Computed values

crystal, system, functional, remark, reactive adsorption energy E_ads vs. gas-phase adsorbate (more negative = stronger binding) [eV]
GaMe3 adsorbed on amorphous Al2O3 with 7.2 F per nm², "coverage 0.90 per nm², reacted: split into GaC2H6 (on F) and CH3 (on Al), 1 Ga-C bond opened", rev-vdW-DF2//r²SCAN+rVV10, "not checked against measurements; one small patch, and a learned potential made the glass; the surface is metastable, as it has a lower form; other products may be lower", -1.06
Co(CO)3(NO) adsorbed on the Ir(111)(2×2)-O surface with O in fcc hollows at 1/4 ML, "coverage 0.98 per nm², reacted: split into CoC2NO3 (on Ir) and CO (on Ir and O), 1 Co-C bond opened and 1 Co-O bond formed", r²SCAN+rVV10, not checked against measurements; other products may be lower, -3.16
"SiCl4 adsorption complex on hydroxylated m-HfO2(-111) (2.3 terminal OH/nm², 2.3 bridging OH/nm², 2.3 H2O/nm²)", "coverage 0.76 per nm², reacted: split into SiCl3 (on Hf and O) and Cl (unbound), 1 Si-Cl bond opened", RPBE-D3//r²SCAN+rVV10, not checked against measurements; other products may be lower, -1.79
"atomic O adsorbed on hydroxylated β-Ga2O3(010), with 5.8 terminal OH and 5.8 bridging OH per nm²", "coverage 0.73 per nm², reacted: O2H (with OH from the surface, on Ga)", rev-vdW-DF2//r²SCAN+rVV10, not checked against measurements; other products may be lower, -2.24
"CF2 on AlN(0001), top Al atoms three-quarters NH2-terminated and one-quarter NH3-terminated", "coverage 1.00 per nm², reacted: CHF2 (with H from the surface, on N)", HSE06-D3//r²SCAN+rVV10, not checked against measurements; the slab has an unscreened polarization field; other products may be lower, -2.84
AlMe2(OiPr) adsorbed on bare Ni(111), "coverage 1.20 per nm², reacted: split into AlC4H10O (on Ni) and CH3 (on Ni), 1 Al-C bond opened", r²SCAN+rVV10, "this method missed its lab check; counts from the monomer, though the vapour can be largely dimers; other products may be lower", -2.55
HF on fluorinated monoclinic ZrO2(001) with F_br at 7.5 nm⁻², "coverage 0.93 per nm², reacted: split into F (on Zr) and H (on O), 1 F-H bond opened", r²SCAN+rVV10, not checked against measurements, -1.52
"AlMe3 adsorbed on Si0.5Ge0.5(100), with OH on each dimer's Si and H on its Ge, on alternate sides of the row", "coverage 0.82 per nm², reacted: split into AlC2H7O (with OH from the surface, unbound) and CH3 (on Si), 1 Al-C bond opened", HSE06-D3//r²SCAN+rVV10, "not checked against measurements; one random arrangement of the alloy; counts from the monomer, though the vapour can be largely dimers; other products may be lower", -1.78
SiH2(NHtBu)2 adsorbed on bare anatase TiO2(101), "coverage 0.52 per nm², reacted: its Si on 1 O, rearranged, and in the adsorbate 1 Si-H bond opened and 1 N-H bond formed", RPBE-D3//r²SCAN+rVV10, "not checked against measurements; electrons probably enter the slab's conduction band, so it's sensitive to the cell and method; other products may be lower", -1.94
CO2 adsorption complex on clean W(110), "coverage 0.88 per nm², reacted: split into CO (on W) and O (on W), 1 C-O bond opened", vdW-DF2, the same calculation in r2SCAN+rVV10 missed its lab check; other products may be lower, -2.60
"hexafluoroacetylacetone (enol) adsorbed on Si(100)-(2×1), with one OH and one H on each dimer, and every OH on the same side of the row", "coverage 0.85 per nm², reacted: 1 of its O on 1 Si, 1 of its C on 1 Si, inserted into a surface bond, and in the adsorbate 1 O-H bond opened and 1 O-H bond formed, and in the surface 1 Si-Si bond opened", ωB97M-V//r²SCAN+rVV10, not checked against measurements; other products may be lower, -1.86
HBr adsorption complex on clean Ti(0001), "coverage 0.84 per nm², reacted: split into Br (on Ti) and H (on Ti), 1 Br-H bond opened", RPBE, the same calculation in r2SCAN+rVV10 missed its lab check; the slab's magnetism is unchecked; other products may be lower, -3.45
atomic O adsorbed on α-cristobalite SiO2(101) with 4.9 Cl per nm², "coverage 0.61 per nm², reacted: OCl (with Cl from the surface, on Si)", RPBE-D3//r²SCAN+rVV10, not checked against measurements; other products may be lower, -2.63
BuSH adsorbed on bare Ru(0001), "coverage 0.99 per nm², reacted: split into C4H9S (on Ru) and H (on Ru), 1 S-H bond opened", rev-vdW-DF2, the same calculation in r2SCAN+rVV10 missed its lab check; other products may be lower, -3.22
"SF6 adsorbed on hydroxylated hexagonal La2O3(0001), with 10.0 OH per nm²", "coverage 0.83 per nm², reacted: split into SF4 (unbound) and 2 × F (on La), 2 S-F bonds opened", rev-vdW-DF2//r²SCAN+rVV10, "not checked against measurements; one of several forms of this termination; the surface is metastable, as it has a lower form; other products may be lower", -2.20
"HCl adsorbed on fluorinated bixbyite Y2O3(111), with 3.1 bridging F per nm²", "coverage 0.52 per nm², reacted: split into Cl (on Y) and H (on O), 1 Cl-H bond opened", ωB97M-V//r²SCAN+rVV10, not checked against measurements; other products may be lower, -2.80
EtOH adsorbed on bare GaN(10-10), "coverage 1.01 per nm², reacted: split into C2H5O (on Ga) and H (on N), 1 O-H bond opened", RPBE-D3//r²SCAN+rVV10, not checked against measurements; other products may be lower, -2.19
"SiMe3Cl adsorbed on fluorinated bixbyite In2O3(111), with 3.4 bridging F per nm²", "coverage 0.56 per nm², reacted: split into SiC3H9F (with F from the surface, unbound) and Cl (on In), 1 Si-Cl bond opened", rev-vdW-DF2//r²SCAN+rVV10, not checked against measurements; other products may be lower, -1.71
"BuOH adsorbed on bare θ-TaN(0001), ending in Ta", "coverage 1.12 per nm², reacted: split into C4H9O (on Ta) and H (on Ta), 1 O-H bond opened", r²SCAN+rVV10, "this method missed its lab check; the surface is metastable, as it has a lower form; other products may be lower", -4.11
"Si2Cl6 adsorbed on clean Ge(100)-(2×2), primitive cell, buckled dimers", "coverage 0.78 per nm², reacted: split into Si2Cl5 (on Ge) and Cl (on Ge), 1 Si-Cl bond opened", ωB97M-V//r²SCAN+rVV10, the same calculation in r2SCAN+rVV10 missed its lab check; other products may be lower, -2.23
"HCl/In0.5Ga0.5As(110), clean surface", "coverage 0.69 per nm², reacted: split into Cl (on In) and H (on As), 1 Cl-H bond opened", ωB97M-V//r²SCAN+rVV10, the same calculation in r2SCAN+rVV10 missed its lab check; the alloy is an ordered stand-in; other products may be lower, -1.17
GeH4 adsorbed on bare Cu(111), "coverage 1.14 per nm², reacted: split into GeH3 (on Cu) and H (on Cu), 1 Ge-H bond opened", RPBE, the same calculation in r2SCAN+rVV10 missed its lab check; other products may be lower, -0.19
CO2 adsorbed on amorphous InGaZnO4 with 6.9 OH per nm², "coverage 0.86 per nm², reacted: CHO3 (with OH from the surface, on In and Zn)", rev-vdW-DF2//r²SCAN+rVV10, "not checked against measurements; one small patch, and a learned potential made the glass; the surface is metastable, as it has a lower form; other products may be lower", -0.72
"HCl/wz-ZnO(10-10), hydroxylated (terminal OH: 3.0 nm⁻², bridging OH: 3.0 nm⁻², H2O: 3.0 nm⁻²)", "coverage 0.75 per nm², reacted: split into Cl (unbound) and H (on O), 1 Cl-H bond opened", ωB97M-V//r²SCAN+rVV10, not checked against measurements; other products may be lower, -1.16
HBr adsorption complex on clean Ta(110), "coverage 0.81 per nm², reacted: split into Br (on Ta) and H (on Ta), 1 Br-H bond opened", rev-vdW-DF2, the same calculation in r2SCAN+rVV10 missed its lab check; other products may be lower, -3.64
SiH4/4H-SiC(11-20) (bare), "coverage 0.93 per nm², reacted: split into SiH3 (on C) and H (on Si), 1 Si-H bond opened", RPBE-D3//r²SCAN+rVV10, the same calculation in r2SCAN+rVV10 missed its lab check; other products may be lower, -2.65
PhSH adsorbed on bare RuO2(110), "coverage 0.85 per nm², reacted: split into C6H5S (on Ru) and H (on O), 1 S-H bond opened", vdW-DF2, the same calculation in r2SCAN+rVV10 missed its lab check; other products may be lower, -2.35
HI on clean CoSi2(111) with a Si-Co-Si trilayer termination, "coverage 0.91 per nm², reacted: split into I (on Co and Si) and H (on Co), 1 I-H bond opened", RPBE, not checked against measurements; other products may be lower, -1.35
Cl2 adsorbed on bare RuAl(110), "coverage 1.00 per nm², reacted: split into 2 × Cl (on Al and Ru), 1 Cl-Cl bond opened", RPBE, the same calculation in r2SCAN+rVV10 missed its lab check, -3.82
"MeSO3H adsorbed on TiN(111), with a full layer of NH in the places of the next N", "coverage 1.08 per nm², reacted: split into CH3SO3 (unbound) and H (on N), 1 O-H bond opened", r²SCAN+rVV10, not checked against measurements; an idealized termination; other products may be lower, -1.34
hexafluorobutadiene adsorbed on bare NiAl(110), "coverage 1.08 per nm², reacted: split into 2 × F (on Al) and C4F4 (on Al and Ni), 2 C-F bonds opened", rev-vdW-DF2, the same calculation in r2SCAN+rVV10 missed its lab check; other products may be lower, -3.86
N adatom on the bare α-MoO3(010) surface, "coverage 0.77 per nm², reacted: NO (with O from the surface, on Mo)", r²SCAN+rVV10, not checked against measurements; other products may be lower, -2.78